compound	method	remark	log10 of the forward rate constant in s⁻¹ (200 °C)	log10 of the forward rate constant in s⁻¹ (300 °C)	log10 of the forward rate constant in s⁻¹ (400 °C)	log10 of the backward rate constant in s⁻¹ (300 °C, per site at unit coverages)	log10 of the reaction probability per collision from the gas (300 °C)
surface reaction HI(ads) → H(ads) + I(ads) on Si-terminated NiSi₂(111)	harmonic transition-state theory on rev-vdW-DF2	this method missed its lab check on barriers	11.5	11.6	11.8	0.5	-0.8